{"formula": "Si diffusion along the Σ7 (321)[-111] symmetric tilt grain boundary in fcc Rh", "xc": "DFT (PBEsol)", "remark": "the same calculation in r2SCAN missed its lab check; may depend on the cell's width", "Si interstitial(cy) migration barrier along [-111] [eV]": 2.18}
{"formula": "Si diffusion along the bcc Mo Σ5[001](210) STGB", "xc": "RPBE", "remark": "the same calculation in r2SCAN missed its lab check; may depend on the cell's width", "Si interstitial(cy) migration barrier along [1-20] [eV]": 2.06}
{"formula": "Si diffusion along the Σ5 (001) twist GB in fcc Ir", "xc": "r2SCAN meta-GGA", "remark": "this method missed its lab check; may depend on the cell's width", "Si interstitial(cy) migration barrier along [310] [eV]": 2.44, "Si interstitial(cy) migration barrier along [-130] [eV]": 2.44}